Calculated properties

According to PBEsol, FeIr7 (Fm-3m) (remark: not the ground state) has a largest spin moment on one atom of 2.751 μB, a Poisson's ratio (Hill average) of 0.240, a longitudinal speed of sound in a polycrystal of 5.430 km/s, a transverse speed of sound in a polycrystal of 3.175 km/s and an elastic Debye temperature of 437.1 K.
According to PBEsol, TbNaO2 (I4_1/amd, #141) ((001) in-plane biaxial strain of -1%) has a largest spin moment on one atom of 5.818 μB, an energy relative to the unstrained cell of 2.001 meV/atom and a mean in-plane stress, positive in tension of -2.406 GPa.